{"compound": "rock-salt BaO", "space_group": "Fm3̄m, no. 225", "system": "silicon incorporated on the oxygen sublattice, 1 in 27", "method": "r²SCAN+D3(BJ)", "net spin magnetic moment per cell [μB]": 2, "highest spin moment of any atom [μB]": 1.069}
{"compound": "tetragonal MgCd₃Po₄", "space_group": "I4̄2m, no. 121", "system": "indium incorporated on the magnesium sublattice, 1 in 4", "method": "TPSS", "remark": "doubtful", "net spin magnetic moment per cell [μB]": 0.500, "highest spin moment of any atom [μB]": 0.073}
{"compound": "Ba3P2O8", "space_group": "R-3m", "system": "Sc substituting for Ba (6-fold site), 16.7% Sc", "method": "PBE0-1/3", "net spin magnetic moment per cell [μB]": 1}
{"compound": "tetragonal Hf₂FeIr₂CuGa₂", "space_group": "P4̄m2, no. 115", "system": "zirconium incorporated on the hafnium sublattice, 25% Zr", "method": "TM", "remark": "doubtful: the cells may differ in a second way, such as a distortion that only some of them made, so their differences needn't come from the stated change", "net spin magnetic moment per cell [μB]": 0.897, "highest spin moment of any atom [μB]": 0.712}
{"compound": "Föppl-structure LiO", "system": "iron incorporated on the lithium sublattice (site 1 of 2), 1 in 36", "method": "optB88-vdW", "net spin magnetic moment per cell [μB]": 3, "highest spin moment of any atom [μB]": 2.968}
{"compound": "cubic NaLi₂Sb", "space_group": "Fm3̄m, no. 225", "system": "neutral antimony-site vacancy, 32-atom cell", "method": "PBEsol", "remark": "doubtful: the moment doesn't fit the electron count, so bands are partly filled on this k-mesh", "net spin magnetic moment per cell [μB]": 0.559, "highest spin moment of any atom [μB]": 0.022}
{"compound": "orthorhombic Cs₃RbBr₄", "space_group": "Cmmm, no. 65", "system": "tellurium incorporated on the bromine sublattice (next to 5 Cs and 1 Rb), 1 in 16", "method": "PBEsol", "net spin magnetic moment per cell [μB]": 1}
{"compound": "Ba3NiGe2O8", "space_group": "P-3m1", "system": "N substituting for O (5-fold site), 1 in 16", "method": "PBEsol", "net spin magnetic moment per cell [μB]": 5, "highest spin moment of any atom [μB]": 1.676}
{"compound": "monoclinic Ag₃PtF₇", "space_group": "Cm, no. 8", "system": "neutral silver-site vacancy (3-fold site), 33-atom cell", "method": "vdW-DF-C09", "net spin magnetic moment per cell [μB]": 0.915, "highest spin moment of any atom [μB]": 0.211}
{"compound": "trigonal CsScHgF₆", "space_group": "P312, no. 149", "system": "oxygen incorporated on the fluorine sublattice, 16.7% O", "method": "r2SCAN", "net spin magnetic moment per cell [μB]": 1, "highest spin moment of any atom [μB]": 0.874}
{"compound": "cubic RbH", "space_group": "Pm3̄m, no. 221", "system": "barium incorporated on the rubidium sublattice, 1 in 16", "method": "LDA", "remark": "doubtful", "net spin magnetic moment per cell [μB]": 0.047, "highest spin moment of any atom [μB]": 0.009}
{"compound": "tetragonal Ag₆GeSO₈", "space_group": "I4₁/amd, no. 141", "system": "tungsten incorporated on the silver sublattice (5-fold site), 1 in 12", "method": "LDA", "net spin magnetic moment per cell [μB]": 0.989, "highest spin moment of any atom [μB]": 0.478}
{"compound": "hexagonal Ba₄Ta₂O₉", "space_group": "P6₃/m, no. 176", "system": "phosphorus incorporated on the oxygen sublattice (4-fold site), 1 in 18", "method": "PBEsol", "net spin magnetic moment per cell [μB]": 1}
{"compound": "monoclinic MgZnO₂", "space_group": "P2/m, no. 10", "system": "neutral fluorine interstitial defect, 32-atom cell", "method": "r²SCAN+D4", "remark": "doubtful", "net spin magnetic moment per cell [μB]": 0.500, "highest spin moment of any atom [μB]": 0.223}
{"compound": "monoclinic Ba₂BiNbO₆", "space_group": "C2/c, no. 15", "system": "zirconium incorporated on the bismuth sublattice, 1 in 4", "method": "r²SCAN+rVV10", "net spin magnetic moment per cell [μB]": 1, "highest spin moment of any atom [μB]": 0.381}
{"compound": "monoclinic Mg₂Cd₃Se₃Te₂", "space_group": "Cm, no. 8", "system": "neutral cadmium-on-tellurium antisite (next to 1 Cd and 3 Mg), 30-atom cell", "method": "vdW-DF-C09", "remark": "doubtful", "net spin magnetic moment per cell [μB]": 0.000, "highest spin moment of any atom [μB]": 0.000}